Calculated properties

* SnGeS2, sheet: PBE0@PBE IP 5.39 eV
* W$_2$S$_3$Se, sheet, biaxial strain ε$_∥$ = +3%: DFT (PBEsol) calculated electronic band gap 1.27 eV
* Al$_5$In$_2$ in C2/m, monoclinic, under biaxial strain of +0.5% in the (100) plane: DFT (PBEsol) density of states N(E) averaged over approximately E$_F$ ± 0.2 eV 0.388 states/eV per atom
* AlGa$_2$B$_3$Sb$_6$ in P3m1, trigonal: DFT (PBE) calculated electronic band gap 0.00 eV
* B2SbAs in P-4m2: PBEsol+D3(BJ) cell volume per atom 15.2 Å^3/atom
* tin dioxide in P4$_2$/nmc, tetragonal, at 2 GPa: PET-MAD-S 1.6 (machine-learned potential) (remark: without LO-TO splitting) highest-frequency Γ mode without LO–TO splitting 748 cm⁻¹ [experiment: SnO2 (rutile, P42/mnm) at ambient pressure: highest zone-centre phonon 776 cm⁻¹ (single crystal, B2g, Raman)]
* SnGeO2 in P4/nmm, -1.5% biaxial strain in the (001) plane: rev-vdW-DF2 out-of-plane strain ε$_⊥$ for the (001) orientation 0.953 %
* Sn$_2$CSiO$_8$ in C2, monoclinic: DFT (PBEsol) (remark: doubtful: it includes the strain energy of another functional's geometry) ΔH$_f$ -1.64 eV/atom